DFT results

Q: What does DFT-r2SCAN give for Sc3P2Te (P-3m1)?
A: The elastic constant C11 is 171 GPa, the elastic constant C12 is 44.9 GPa, the elastic constant C13 is 54.7 GPa, the elastic constant C33 is 157 GPa, the elastic constant C44 is 71.0 GPa and the elastic constant C14 is 15.0 GPa.

Q: What does r2SCAN+rVV10 give for C11H9N3O4 (P21/m)?
A: The elastic constant C11 is 62.3 GPa, the elastic constant C12 is 11.3 GPa, the elastic constant C13 is 36.8 GPa, the elastic constant C22 is 24.8 GPa, the elastic constant C23 is 4.0 GPa and the elastic constant C33 is 86.9 GPa.

Q: What does DFT-r2SCAN give for SrLaMgRuO6 (Pc)?
A: The elastic constant C46 is -1.6 GPa.

Task: estimate the DFT-r2SCAN result for Sc6Ru5Ga (Immm).
Answer: elastic constant C11 224 GPa, elastic constant C12 90.4 GPa, elastic constant C13 105 GPa, elastic constant C22 233 GPa, elastic constant C23 94.0 GPa and elastic constant C33 226 GPa